DFT results

compound; space group; functional; volume per atom [Å^3/atom]
LiBaBi; No. 187; PET-MAD-S 1.6 (machine-learned potential); 34
Ir4Cu5Pd; No. 10; DFT (PBEsol); 13
GaAl3As3Sb; No. 160; PET-OMAD-S (machine-learned potential); 24
Ta5Sn; No. 65; rVV10; 19
WRu3Ga2; No. 123; r2SCAN meta-GGA; 14
HfPd3Zn2; No. 123; r2SCAN meta-GGA; 16
Ti2PdCu; No. 123; AM05; 15
Au2Br3Cl; No. 6; rVV10; 28